RPBE//rev-vdW-DF2 gives the conversion of Ta(NH)Cl₄* to Ta(HCl)NCl₃* on N-terminated ε-TaN(10-11) (remark: a bond is so stretched that an adsorbate may be little more than its pieces; the barrier may be too low, as DFT didn't follow the whole path; the barrier may be far too high, as the path may not begin at the reactant's lowest pose) an activation barrier from the adsorbed reactant of 2.27 eV. CCSD(T)//ωB97X-D3(BJ) predicts that the loss of F⁻ from WHF on gas-phase electron attachment to leave neutral WH (remark: not checked against measurements) has a thermochemical threshold energy at 0 K of 2.25 eV.